DFT results

Crystal & System & Functional & Remark & Result \\
\hline
a-W$_{25}$O$_{75}$ (at.%) & electrons trapped by the film itself, arithmetic mean over sites & hybrid DFT (HSE06) & this method failed its lab check; a learned potential made the glass & charge-state transition level (0/−) referenced to the VBM 3.38 eV; charge-state transition level (0/−) under the CBM 0.39 eV; charge-state transition level (0/2−) referenced to the VBM 3.60 eV; charge-state transition level (0/2−) under the CBM 0.17 eV \\
a-Al$_{25}$Hf$_{12.5}$O$_{62.5}$ (at.%) & $\mathrm{W_{Hf}}$ defect & hybrid DFT (HSE06) & this method missed its lab check; a learned potential made the glass & standard deviation over sites of the vertical charge transition level above the VBM, charge +2 to +1 0.44 eV; standard deviation over sites of the vertical charge transition level above the VBM, charge +1 to +2 0.33 eV; standard deviation over sites of the vertical charge transition level above the VBM, charge +1 to 0 0.08 eV; standard deviation over sites of the vertical charge transition level above the VBM, charge 0 to +1 0.27 eV; standard deviation over sites of the vertical charge transition level above the VBM, charge 0 to -1 0.34 eV; standard deviation over sites of the vertical charge transition level above the VBM, charge -1 to 0 0.27 eV \\
a-Si$_{10}$Se$_{90}$ (at.%) & - & r2SCAN+rVV10 & a learned potential made the glass & high-frequency relative permittivity (ε$_∞$) 6.39; ε$_{static}$ 7.75 \\
a-Ge$_{38}$Te$_{24}$S$_{38}$ & - & r2SCAN+rVV10 & a learned potential made the glass & density 4.083 g/cm³; Young's modulus of elasticity 24.143 GPa; mean coordination number 2.740; bond length averaged over all bonds 2.414 Å; formation energy -0.135 eV/atom \\
amorphous La58Hf42 oxynitride with 30% N & - & r2SCAN+rVV10 & a learned potential made the glass & phonon heat capacity C$_v$(100 K) in the harmonic approximation 0.142 J g⁻¹ K⁻¹; phonon heat capacity C$_v$(150 K) in the harmonic approximation 0.197 J g⁻¹ K⁻¹; phonon heat capacity C$_v$(200 K) in the harmonic approximation 0.237 J g⁻¹ K⁻¹; phonon heat capacity C$_v$(250 K) in the harmonic approximation 0.265 J g⁻¹ K⁻¹; phonon heat capacity C$_v$(300 K) in the harmonic approximation 0.284 J g⁻¹ K⁻¹; phonon heat capacity C$_v$(400 K) in the harmonic approximation 0.307 J g⁻¹ K⁻¹ \\
a-(HfO$_2$)$_{0.452}$(Al$_2$O$_3$)$_{0.199}$(La$_2$O$_3$)$_{0.171}$(ZrO$_2$)$_{0.178}$ & - & r2SCAN+rVV10 & a learned potential made the glass & phonon heat capacity C$_v$(500 K) in the harmonic approximation 0.430 J g⁻¹ K⁻¹; phonon heat capacity C$_v$(600 K) in the harmonic approximation 0.445 J g⁻¹ K⁻¹ \\
a-(ZnO)$_{0.684}$(WO$_3$)$_{0.187}$(MgO)$_{0.093}$(Ga$_2$O$_3$)$_{0.036}$ & - & r2SCAN+rVV10 & a learned potential made the glass & high-frequency relative permittivity (ε$_∞$) 3.86; ε$_{static}$ 13.1 \\
a-(SiO$_2$)$_{0.958}$(P$_2$O$_5$)$_{0.042}$ & - & r2SCAN+rVV10 & a learned potential made the glass & phonon heat capacity C$_v$(100 K) in the harmonic approximation 0.264 J g⁻¹ K⁻¹; phonon heat capacity C$_v$(150 K) in the harmonic approximation 0.411 J g⁻¹ K⁻¹; phonon heat capacity C$_v$(200 K) in the harmonic approximation 0.536 J g⁻¹ K⁻¹; phonon heat capacity C$_v$(250 K) in the harmonic approximation 0.642 J g⁻¹ K⁻¹; phonon heat capacity C$_v$(300 K) in the harmonic approximation 0.732 J g⁻¹ K⁻¹; phonon heat capacity C$_v$(400 K) in the harmonic approximation 0.871 J g⁻¹ K⁻¹ \\